Relaxed structures from a DFT study of these cases:
- a 2-atom Sb cluster on monolayer 1T-HfS2
- a single Sb adatom on monolayer 1T-HfS2
- a 3-atom Sb cluster on monolayer 1T-HfS2
- a 4-atom Sb cluster on monolayer 1T-HfS2
- a 5-atom Sb cluster on monolayer 1T-HfS2
- a 6-atom Sb cluster on monolayer 1T-HfS2

They can include metastable forms and reference structures, such as a clean host or a free molecule. Learned potentials proposed many of the starting structures, and made any amorphous part.

A slab (Hf16S32Sb5, net moment 1 μB), relaxed in PBEsol:
53
Lattice="14.3895 0 0 7.1948 12.4617 0 0 0 21.1873" pbc="T T F"
S 5.396 5.164 1.936
S 7.23 8.303 1.896
S 17.952 8.303 1.898
S 19.784 11.447 1.933
S 3.596 2.081 1.989
S 7.198 2.081 1.991
S 10.789 2.089 1.974
S 14.391 2.091 1.97
S 9.011 5.179 1.967
S 12.59 5.201 1.976
S 16.17 5.181 1.965
S 10.81 8.307 1.952
S 14.374 8.308 1.954
S 9.009 11.435 1.956
S 12.592 11.43 1.981
S 16.174 11.434 1.961
Hf 5.396 9.311 3.291
Hf 10.793 0.004 3.391
Hf 14.389 0.004 3.385
Hf 1.798 3.115 3.436
Hf 5.396 3.104 3.436
Hf 8.993 3.116 3.44
Hf 12.59 3.121 3.428
Hf 3.605 6.226 3.353
Hf 7.186 6.227 3.353
Hf 10.792 6.241 3.421
Hf 14.388 6.241 3.42
Hf 8.994 9.334 3.385
Hf 12.591 9.347 3.41
Hf 16.187 9.334 3.39
Hf 10.786 12.456 3.425
Hf 14.396 12.456 3.428
S 5.396 7.293 4.788
S 8.967 7.282 4.841
S 16.213 7.279 4.842
S 7.166 10.36 4.82
S 18.02 10.357 4.824
S 1.783 1.029 4.867
S 5.395 1.036 4.876
S 9.009 1.028 4.872
S 12.592 1.03 4.85
S 3.601 4.186 4.863
S 7.189 4.187 4.866
S 10.795 4.163 4.875
S 14.387 4.162 4.873
S 12.591 7.275 4.87
S 10.776 10.372 4.86
S 14.405 10.371 4.862
Sb 18.392 9.845 7.618
Sb 6.809 9.883 7.612
Sb 7.705 7.326 7.825
Sb 17.577 7.262 7.818
Sb 5.465 5.905 8.421

A slab (Hf16S32Sb5, net moment 1 μB), relaxed in rev-vdW-DF2:
53
Lattice="14.5171 0 0 7.2586 12.5722 0 0 0 21.3752" pbc="T T F"
S 7.285 8.382 1.925
S 18.119 8.381 1.927
S 3.627 2.096 2.014
S 7.262 2.096 2.016
S 10.889 2.105 2.008
S 14.516 2.106 2.006
S 5.444 5.212 1.957
S 9.089 5.222 1.985
S 12.702 5.234 2.001
S 16.315 5.223 1.985
S 10.906 8.383 1.974
S 14.501 8.383 1.976
S 9.088 11.541 1.985
S 12.704 11.533 2.01
S 16.318 11.54 1.989
S 19.96 11.552 1.966
Hf 5.444 9.405 3.34
Hf 0 -0.001 3.429
Hf 10.888 -0.001 3.434
Hf 3.634 6.284 3.38
Hf 7.253 6.285 3.379
Hf 10.889 6.294 3.44
Hf 14.515 6.294 3.44
Hf 9.073 9.421 3.411
Hf 12.702 9.43 3.441
Hf 16.331 9.421 3.415
Hf 1.813 3.143 3.465
Hf 5.444 3.136 3.459
Hf 9.074 3.143 3.467
Hf 12.702 3.144 3.471
Hf 10.883 12.568 3.459
Hf 14.522 12.568 3.462
S 5.444 7.348 4.819
S 1.804 1.041 4.907
S 9.084 1.042 4.909
S 12.704 1.032 4.901
S 5.443 1.051 4.912
S 3.634 4.222 4.892
S 7.253 4.223 4.893
S 10.886 4.204 4.91
S 14.519 4.203 4.909
S 9.054 7.342 4.862
S 12.702 7.336 4.898
S 16.35 7.341 4.864
S 18.17 10.449 4.856
S 7.237 10.451 4.852
S 10.873 10.463 4.894
S 14.531 10.462 4.896
Sb 18.557 9.917 7.871
Sb 6.867 9.956 7.866
Sb 17.741 7.321 8.025
Sb 7.756 7.384 8.033
Sb 5.51 5.852 8.457

A slab (Hf16S32Sb5), relaxed in PBEsol:
53
Lattice="14.3895 0 0 7.1948 12.4617 0 0 0 21.1873" pbc="T T F"
S 5.424 5.159 1.922
S 12.552 5.163 1.941
S 16.184 5.176 1.927
S 7.214 8.306 1.933
S 14.373 8.314 1.922
S 17.984 8.314 1.913
S 16.187 11.467 1.947
S 3.602 2.077 1.981
S 7.205 2.077 1.99
S 10.788 2.082 1.991
S 14.378 2.078 1.978
S 9.009 5.171 1.968
S 10.791 8.299 1.966
S 8.995 11.432 1.971
S 12.594 11.435 1.979
S 19.781 11.449 1.96
Hf 3.635 6.209 3.302
Hf 14.344 6.211 3.319
Hf 5.413 9.351 3.347
Hf 16.182 9.383 3.322
Hf 0.002 0 3.422
Hf 3.595 0.001 3.426
Hf 7.191 0.003 3.438
Hf 10.795 0.018 3.431
Hf 5.41 3.101 3.425
Hf 12.586 3.11 3.445
Hf 16.177 3.109 3.405
Hf 7.215 6.226 3.378
Hf 10.785 6.232 3.429
Hf 8.999 9.349 3.405
Hf 12.585 9.348 3.401
Hf 8.995 3.116 3.451
S 5.384 7.268 4.798
S 12.616 7.261 4.844
S 16.184 7.268 4.771
S 17.98 10.349 4.837
S 1.795 1.048 4.873
S 5.394 1.043 4.889
S 8.996 1.031 4.893
S 12.592 1.032 4.89
S 3.593 4.196 4.851
S 7.186 4.175 4.877
S 10.795 4.163 4.892
S 14.398 4.188 4.853
S 8.978 7.27 4.866
S 7.176 10.367 4.853
S 10.793 10.376 4.866
S 14.412 10.359 4.852
Sb 16.109 7.351 7.488
Sb 18.086 9.292 7.904
Sb 3.608 5.337 7.966
Sb 5.657 7.271 8.086
Sb 18 7.345 10.109

A slab (Hf16S32Sb5), relaxed in rev-vdW-DF2:
53
Lattice="14.5171 0 0 7.2586 12.5722 0 0 0 21.3752" pbc="T T F"
S 5.482 5.199 1.927
S 16.314 5.223 1.939
S 18.139 8.397 1.917
S 3.634 2.086 1.999
S 7.275 2.094 2.017
S 10.885 2.105 2.027
S 14.497 2.093 2.005
S 9.094 5.216 2.002
S 12.662 5.21 1.979
S 7.288 8.383 1.958
S 10.885 8.374 2.006
S 14.497 8.387 1.957
S 9.074 11.529 2.006
S 12.704 11.533 2.014
S 16.329 11.572 1.972
S 19.96 11.557 1.983
Hf 3.672 6.262 3.297
Hf 16.328 9.473 3.344
Hf 5.456 3.127 3.443
Hf 16.321 3.135 3.419
Hf 7.277 6.284 3.402
Hf 14.471 6.264 3.353
Hf 5.458 9.435 3.362
Hf 9.078 9.433 3.45
Hf 12.697 9.431 3.444
Hf 0.003 -0.001 3.46
Hf 3.625 -0.001 3.462
Hf 7.253 0.004 3.475
Hf 10.893 0.017 3.462
Hf 9.074 3.144 3.492
Hf 12.698 3.136 3.489
Hf 10.88 6.288 3.474
S 5.42 7.328 4.808
S 16.347 7.328 4.795
S 9.076 1.038 4.933
S 12.703 1.038 4.933
S 1.811 1.064 4.909
S 5.44 1.058 4.926
S 3.624 4.237 4.856
S 7.241 4.215 4.91
S 10.889 4.199 4.94
S 14.535 4.221 4.891
S 9.049 7.331 4.91
S 12.731 7.324 4.89
S 18.144 10.441 4.858
S 7.229 10.456 4.892
S 10.889 10.47 4.912
S 14.545 10.452 4.891
Sb 16.307 7.396 7.527
Sb 18.414 9.225 8.046
Sb 3.592 5.271 8.055
Sb 5.789 7.089 8.2
Sb 18.264 7.261 10.244

A slab (Hf16S32Sb6), relaxed in r2SCAN+rVV10:
54
Lattice="14.534 0 0 7.267 12.5868 0 0 0 21.4" pbc="T T F"
S 18.163 8.394 1.941
S 3.626 2.092 2.013
S 7.277 2.094 2.01
S 10.904 2.112 2.018
S 14.531 2.102 2.026
S 5.462 5.231 1.971
S 9.102 5.239 2.011
S 12.713 5.242 2.025
S 16.331 5.229 1.994
S 7.292 8.391 1.978
S 10.902 8.387 2.02
S 14.516 8.384 1.991
S 9.085 11.54 2.021
S 12.711 11.541 2.017
S 16.345 11.558 1.986
S 19.992 11.562 1.986
Hf 10.897 0.002 3.431
Hf 5.451 3.144 3.429
Hf 3.637 6.291 3.379
Hf 7.271 6.29 3.412
Hf 14.536 6.296 3.445
Hf 5.45 9.438 3.369
Hf 16.35 9.44 3.386
Hf 14.533 12.584 3.45
Hf 0 0 3.456
Hf 3.634 -0.001 3.457
Hf 1.817 3.148 3.457
Hf 9.081 3.146 3.461
Hf 12.718 3.148 3.469
Hf 10.903 6.296 3.468
Hf 9.085 9.438 3.453
Hf 12.719 9.441 3.451
S 5.433 7.345 4.817
S 16.374 7.356 4.849
S 18.169 10.471 4.831
S 1.813 1.048 4.895
S 9.086 1.039 4.887
S 12.709 1.038 4.89
S 5.452 1.057 4.886
S 3.644 4.22 4.864
S 7.254 4.208 4.873
S 10.896 4.195 4.903
S 14.539 4.205 4.897
S 9.065 7.339 4.885
S 12.726 7.346 4.896
S 7.24 10.47 4.869
S 10.899 10.485 4.892
S 14.553 10.475 4.867
Sb 19.137 8.749 7.887
Sb 5.425 5.082 8.1
Sb 15.393 8.314 8.067
Sb 16.852 10.45 8.694
Sb 6.931 7.167 8.788
Sb 17.727 6.771 9.024

A slab (Hf16S32Sb6, net moment 0.7 μB), relaxed in r2SCAN+rVV10:
54
Lattice="14.534 0 0 7.267 12.5868 0 0 0 21.4" pbc="T T F"
S 14.535 2.045 1.933
S 7.267 2.049 1.96
S 3.647 2.072 1.982
S 10.885 2.072 1.98
S 5.449 5.244 1.991
S 9.084 5.243 1.991
S 12.715 5.253 1.971
S 16.353 5.253 1.973
S 7.267 8.408 2.029
S 10.901 8.432 2.002
S 14.534 8.412 2.029
S 18.164 8.431 2.002
S 9.084 11.532 2.034
S 12.725 11.531 2.038
S 16.342 11.531 2.038
S 19.984 11.533 2.033
Hf 12.744 3.121 3.342
Hf 16.323 3.122 3.345
Hf 5.492 3.122 3.389
Hf 9.042 3.122 3.39
Hf 7.267 6.293 3.429
Hf 10.899 6.343 3.379
Hf 14.534 6.291 3.424
Hf 18.168 6.344 3.383
Hf 3.639 0.004 3.463
Hf 10.895 0.004 3.462
Hf 9.081 9.451 3.478
Hf 12.723 9.451 3.48
Hf 16.346 9.451 3.482
Hf 19.985 9.45 3.476
Hf 7.267 12.577 3.473
Hf 14.535 12.58 3.488
S 3.622 4.186 4.821
S 10.914 4.186 4.818
S 14.533 4.171 4.83
S 1.817 1.089 4.879
S 5.448 1.081 4.903
S 9.087 1.081 4.903
S 12.717 1.09 4.878
S 7.267 4.187 4.862
S 5.439 7.32 4.882
S 9.098 7.319 4.882
S 12.708 7.313 4.879
S 16.359 7.313 4.881
S 7.266 10.494 4.926
S 10.901 10.497 4.917
S 14.533 10.49 4.936
S 18.168 10.497 4.917
Sb 3.202 4.098 7.446
Sb 11.34 4.098 7.442
Sb 5.464 2.683 8.273
Sb 9.082 2.68 8.278
Sb 5.493 5.386 8.347
Sb 9.054 5.383 8.351

A slab (Hf16S32Sb6), relaxed in r2SCAN+rVV10:
54
Lattice="14.534 0 0 7.267 12.5868 0 0 0 21.4" pbc="T T F"
S 3.635 2.121 1.96
S 7.289 2.113 1.975
S 10.909 2.098 2.013
S 14.528 2.107 1.999
S 12.723 5.248 2.023
S 5.45 5.264 2.001
S 9.092 5.252 2.012
S 16.353 5.255 2.013
S 7.257 8.389 2.012
S 10.9 8.384 2.008
S 14.543 8.389 2.019
S 18.167 8.393 2.029
S 9.071 11.521 1.972
S 12.734 11.528 1.955
S 16.371 11.528 2.001
S 19.967 11.527 2.003
Hf 7.259 0.007 3.39
Hf 1.823 3.141 3.427
Hf 5.444 3.139 3.401
Hf 9.081 3.144 3.445
Hf 7.268 6.285 3.447
Hf 9.074 9.431 3.433
Hf 12.714 9.45 3.434
Hf 10.893 12.576 3.369
Hf 21.784 12.577 3.397
Hf 10.891 0.006 3.457
Hf 12.717 3.146 3.453
Hf 3.633 6.29 3.457
Hf 10.902 6.293 3.455
Hf 14.536 6.293 3.465
Hf 16.345 9.445 3.462
Hf 19.98 9.436 3.469
S 1.837 1.032 4.841
S 5.441 1.038 4.819
S 9.063 1.046 4.877
S 12.735 1.039 4.881
S 3.643 4.174 4.877
S 7.259 4.183 4.868
S 10.9 4.193 4.89
S 14.546 4.185 4.888
S 5.455 7.336 4.898
S 16.353 7.343 4.9
S 9.082 7.351 4.888
S 12.716 7.357 4.888
S 7.275 10.504 4.878
S 10.9 10.514 4.852
S 14.519 10.516 4.877
S 18.165 10.495 4.9
Sb 1.257 0.494 7.816
Sb 12.23 12.315 7.775
Sb 6.071 3.322 8.089
Sb 9.768 10.786 8.35
Sb 7.404 1.11 8.702
Sb 3.678 1.797 8.894

A slab (Hf16S32Sb6), relaxed in r2SCAN+rVV10:
54
Lattice="14.534 0 0 7.267 12.5868 0 0 0 21.4" pbc="T T F"
S 3.64 2.094 2.013
S 7.258 2.089 2.008
S 10.898 2.087 1.996
S 14.542 2.089 2.001
S 5.446 5.241 2.008
S 9.066 5.236 1.974
S 12.728 5.237 1.973
S 16.362 5.243 2
S 7.257 8.395 1.998
S 10.898 8.409 1.975
S 14.543 8.399 1.997
S 18.165 8.391 2.011
S 9.083 11.547 2.009
S 16.349 11.54 2.016
S 19.984 11.539 2.012
S 12.72 11.553 2.008
Hf 10.901 0 3.45
Hf 1.819 3.145 3.444
Hf 9.08 3.145 3.425
Hf 12.721 3.142 3.419
Hf 3.635 6.293 3.449
Hf 7.269 6.296 3.434
Hf 10.895 6.294 3.372
Hf 14.538 6.289 3.419
Hf 5.449 9.44 3.444
Hf 9.082 9.438 3.433
Hf 12.717 9.443 3.422
Hf 16.351 9.438 3.449
Hf -0.001 -0.001 3.451
Hf 7.269 -0.001 3.459
Hf 5.452 3.148 3.455
Hf 10.899 12.585 3.455
S 10.899 4.214 4.844
S 9.102 7.335 4.85
S 12.699 7.337 4.841
S 5.45 1.049 4.894
S 1.815 1.052 4.889
S 9.089 1.061 4.887
S 12.716 1.062 4.882
S 3.632 4.196 4.888
S 7.28 4.2 4.878
S 14.529 4.199 4.859
S 5.456 7.341 4.881
S 16.34 7.336 4.879
S 7.27 10.485 4.881
S 10.902 10.476 4.876
S 14.526 10.479 4.885
S 18.169 10.489 4.887
Sb 12.363 3.821 8.148
Sb 9.845 5.255 8.13
Sb 13.775 6.305 8.139
Sb 11.256 7.736 8.122
Sb 13.053 5.082 10.626
Sb 10.55 6.505 10.614

A slab (Hf16S32Sb6), relaxed in r2SCAN+rVV10:
54
Lattice="14.534 0 0 7.267 12.5868 0 0 0 21.4" pbc="T T F"
S 3.628 2.092 2
S 7.273 2.092 2
S 10.905 2.103 2.012
S 14.53 2.102 2.012
S 5.45 5.238 1.974
S 9.099 5.239 1.997
S 12.719 5.244 2.02
S 16.336 5.239 1.998
S 7.279 8.398 1.977
S 10.907 8.391 2.011
S 14.527 8.39 2.01
S 18.156 8.397 1.975
S 9.087 11.538 2.007
S 12.717 11.535 2.012
S 16.348 11.54 2.005
S 19.985 11.552 1.99
Hf 3.632 0 3.446
Hf 7.267 -0.001 3.445
Hf 10.9 -0.001 3.44
Hf 1.818 3.147 3.445
Hf 5.451 3.145 3.421
Hf 9.083 3.147 3.444
Hf 7.268 6.293 3.402
Hf 18.166 6.294 3.404
Hf 5.449 9.438 3.398
Hf 9.083 9.438 3.441
Hf 16.35 9.439 3.437
Hf 7.266 12.586 3.441
Hf 12.718 3.148 3.458
Hf 10.899 6.296 3.452
Hf 14.536 6.296 3.454
Hf 12.717 9.441 3.452
S 5.45 7.344 4.837
S 1.815 1.048 4.883
S 9.085 1.048 4.881
S 12.717 1.04 4.884
S 5.451 1.057 4.877
S 3.642 4.206 4.862
S 7.258 4.207 4.861
S 10.894 4.196 4.889
S 14.541 4.197 4.89
S 9.065 7.338 4.873
S 12.716 7.342 4.891
S 16.37 7.341 4.873
S 7.255 10.479 4.866
S 10.895 10.488 4.886
S 14.54 10.488 4.884
S 18.178 10.479 4.864
Sb 6.897 8.51 8.09
Sb 18.529 8.554 8.089
Sb 3.95 5.705 8.227
Sb 6.854 5.66 8.231
Sb 6.865 7.201 10.641
Sb 18.515 7.243 10.639

A slab (Hf16S32Sb6), relaxed in PBEsol:
54
Lattice="14.3895 0 0 7.1948 12.4617 0 0 0 21.1873" pbc="T T F"
S 14.39 2.017 1.848
S 7.195 2.034 1.935
S 3.629 2.057 1.908
S 10.76 2.056 1.907
S 12.577 5.224 1.932
S 16.202 5.223 1.933
S 5.398 5.215 1.975
S 8.991 5.215 1.974
S 7.194 8.313 2.011
S 10.792 8.341 1.987
S 14.39 8.334 1.994
S 17.988 8.341 1.988
S 8.985 11.384 1.956
S 12.606 11.408 1.983
S 16.173 11.407 1.983
S 19.793 11.384 1.956
Hf 12.618 3.088 3.262
Hf 16.161 3.088 3.264
Hf 5.429 3.112 3.352
Hf 8.96 3.113 3.352
Hf 14.39 6.229 3.393
Hf 10.791 6.283 3.389
Hf 17.987 6.283 3.391
Hf 14.389 12.43 3.422
Hf 7.194 12.451 3.407
Hf 10.761 12.453 3.371
Hf 18.018 12.453 3.371
Hf 7.195 6.235 3.452
Hf 5.403 9.352 3.467
Hf 8.986 9.352 3.465
Hf 12.593 9.353 3.462
Hf 16.186 9.353 3.463
S 1.798 1.078 4.816
S 12.591 1.079 4.816
S 3.574 4.118 4.801
S 10.816 4.119 4.799
S 14.389 4.107 4.782
S 5.372 1.067 4.87
S 9.017 1.066 4.87
S 7.195 4.124 4.872
S 12.595 7.246 4.876
S 16.183 7.246 4.877
S 5.379 7.258 4.9
S 9.011 7.258 4.898
S 7.195 10.414 4.906
S 10.792 10.421 4.894
S 14.389 10.403 4.919
S 17.986 10.421 4.895
Sb 3.017 3.535 7.322
Sb 11.375 3.53 7.32
Sb 4.684 1.314 7.601
Sb 9.71 1.308 7.598
Sb 5.528 3.743 8.475
Sb 8.866 3.734 8.477

A slab (Hf16S32Sb6), relaxed in rev-vdW-DF2:
54
Lattice="14.5171 0 0 7.2586 12.5722 0 0 0 21.3752" pbc="T T F"
S 14.517 2.028 1.87
S 3.66 2.067 1.935
S 10.857 2.066 1.933
S 7.258 2.042 1.95
S 5.442 5.252 1.996
S 9.075 5.253 1.995
S 12.692 5.268 1.953
S 16.342 5.268 1.953
S 7.259 8.392 2.029
S 10.892 8.421 2.01
S 14.517 8.411 2.028
S 18.142 8.421 2.01
S 9.073 11.497 1.996
S 12.721 11.509 2.023
S 16.314 11.509 2.023
S 19.962 11.497 1.995
Hf 12.73 3.112 3.282
Hf 16.304 3.112 3.283
Hf 5.485 3.126 3.378
Hf 9.032 3.127 3.375
Hf 10.888 6.345 3.408
Hf 14.517 6.288 3.422
Hf 18.145 6.346 3.407
Hf 7.259 12.558 3.444
Hf 10.875 12.568 3.425
Hf 18.16 12.567 3.423
Hf 7.258 6.286 3.46
Hf 5.449 9.438 3.489
Hf 9.068 9.438 3.489
Hf 12.708 9.445 3.501
Hf 16.326 9.445 3.501
Hf 14.517 12.558 3.483
S 14.517 4.142 4.807
S 3.6 4.157 4.82
S 10.916 4.156 4.819
S 1.81 1.094 4.855
S 5.427 1.085 4.914
S 9.092 1.087 4.913
S 12.706 1.094 4.854
S 7.259 4.169 4.897
S 5.43 7.316 4.921
S 9.087 7.316 4.921
S 12.704 7.302 4.911
S 16.331 7.302 4.911
S 7.258 10.498 4.94
S 10.885 10.505 4.937
S 18.15 10.505 4.936
S 14.517 10.491 4.97
Sb 2.994 3.696 7.366
Sb 11.514 3.673 7.365
Sb 9.642 1.634 7.858
Sb 4.861 1.657 7.873
Sb 5.535 4.235 8.421
Sb 8.976 4.213 8.421

A slab (Hf16S32Sb6), relaxed in PBEsol:
54
Lattice="14.3895 0 0 7.1948 12.4617 0 0 0 21.1873" pbc="T T F"
S 8.975 5.184 1.931
S 12.603 5.186 1.929
S 10.79 8.328 1.931
S 3.601 2.075 1.973
S 7.184 2.073 1.964
S 10.793 2.069 1.953
S 14.398 2.068 1.958
S 5.392 5.189 1.967
S 16.2 5.19 1.958
S 7.188 8.312 1.958
S 14.397 8.312 1.952
S 17.987 8.307 1.967
S 8.995 11.429 1.968
S 12.589 11.435 1.965
S 16.186 11.425 1.968
S 19.787 11.424 1.967
Hf 10.787 6.233 3.334
Hf 7.194 0 3.417
Hf 10.793 0 3.41
Hf 1.798 3.115 3.412
Hf 5.396 3.118 3.422
Hf 8.991 3.115 3.389
Hf 12.596 3.113 3.386
Hf 3.599 6.231 3.414
Hf 7.198 6.234 3.402
Hf 14.393 6.226 3.387
Hf 5.396 9.346 3.409
Hf 8.993 9.341 3.403
Hf 12.591 9.347 3.388
Hf 16.188 9.345 3.41
Hf 7.196 12.46 3.415
Hf 10.79 12.459 3.423
S 10.788 4.178 4.826
S 14.381 4.159 4.84
S 9.017 7.256 4.832
S 12.569 7.261 4.825
S 1.795 1.041 4.866
S 5.398 1.038 4.867
S 8.996 1.048 4.854
S 12.588 1.051 4.854
S 3.595 4.156 4.865
S 7.21 4.159 4.854
S 5.402 7.268 4.856
S 16.176 7.265 4.853
S 7.199 10.38 4.857
S 10.796 10.369 4.854
S 14.382 10.377 4.854
S 17.986 10.385 4.857
Sb 9.793 5.159 7.95
Sb 11.199 7.635 7.944
Sb 12.299 3.732 7.994
Sb 13.707 6.214 7.99
Sb 10.468 6.419 10.445
Sb 12.96 5.003 10.479

A slab (Hf16S32Sb6), relaxed in rev-vdW-DF2:
54
Lattice="14.5171 0 0 7.2586 12.5722 0 0 0 21.3752" pbc="T T F"
S 9.051 5.229 1.95
S 12.716 5.231 1.943
S 10.885 8.405 1.949
S 3.635 2.092 2.001
S 7.246 2.087 1.995
S 10.886 2.082 1.977
S 14.528 2.083 1.982
S 5.436 5.234 1.995
S 16.348 5.235 1.982
S 7.247 8.388 1.984
S 14.529 8.39 1.976
S 18.147 8.382 2
S 9.074 11.534 1.995
S 12.704 11.541 1.994
S 16.329 11.527 2.004
S 19.962 11.524 2.001
Hf 10.888 0 3.449
Hf 1.815 3.142 3.442
Hf 9.071 3.143 3.416
Hf 12.707 3.141 3.407
Hf 3.63 6.286 3.449
Hf 7.261 6.289 3.429
Hf 10.883 6.288 3.351
Hf 14.521 6.281 3.407
Hf 5.444 9.429 3.447
Hf 9.073 9.425 3.428
Hf 12.702 9.43 3.414
Hf 16.331 9.427 3.448
Hf 7.258 0 3.458
Hf 5.444 3.145 3.456
Hf 7.26 12.571 3.45
Hf 10.886 12.57 3.456
S 10.887 4.216 4.846
S 12.68 7.323 4.845
S 5.444 1.048 4.908
S 1.812 1.052 4.903
S 9.078 1.064 4.896
S 12.701 1.067 4.889
S 3.625 4.191 4.902
S 7.276 4.197 4.887
S 14.507 4.197 4.866
S 5.453 7.33 4.895
S 9.097 7.321 4.855
S 16.315 7.326 4.889
S 7.267 10.471 4.895
S 10.892 10.459 4.886
S 14.505 10.465 4.895
S 18.146 10.478 4.9
Sb 12.372 3.784 8.094
Sb 9.837 5.229 8.058
Sb 13.797 6.289 8.088
Sb 11.26 7.729 8.052
Sb 13.05 5.061 10.597
Sb 10.532 6.495 10.572
